Calculations on a neutral magnesium-site vacancy (site 1 of 3) in trigonal magnesium manganese telluride MgMnTe2 (P3m1) (36-atom cell) with PBEsol yield a calculated energy separation between the highest filled and lowest empty states of 0.000 eV.
With r²SCAN, we obtain for the (100) facet of orthorhombic TiGeSi (Fdd2) (4.9 Å film) a N(E) within ~0.2 eV of EF of 0.463 states/eV per atom.
Calculations on Mg5ZnO6 (P31m) with HSE06@PBE yield a calculated E_gap of 4.56 eV.
With r²SCAN, we obtain for wurtz-kesterite Ag2ZnSiS4 a formation enthalpy of -0.62 eV/atom.
With LDA, we obtain for tetragonal ordered Hg0.8Zn0.2Te (I-4m2) (remark: doubtful: it includes the strain energy of another functional's geometry) a formation enthalpy of -0.16 eV/atom.
With r2SCAN+D3(BJ)-ATM, we obtain for a neutral tungsten-site vacancy in orthorhombic W2Ta3 intermetallic (Fmmm) (35-atom cell, Ta-rich) (remark: doubtful: it includes the strain energy of another functional's geometry) an energy of formation of 4.26 eV.
Calculations on neutral antisite phosphorus on the arsenic sublattice in rhombohedral Ga4P2AsSb (R3m) (32-atom cell, from the pure elements) with PBE (remark: doubtful) yield an energy of formation of -0.10 eV.
Calculations on germanium replacing aluminum in rhombohedral scandium aluminum arsenide ScAlAs2 (R-3m) (1 in 7) with PBE yield a N(E) within ~0.4 eV of EF of 0.237 states/eV per atom.